DFT results

Q: What does r²SCAN give for monoclinic Sr₄NiRh₂C₅ (C2/m)?
A: The ΔEf is -0.2 eV per atom.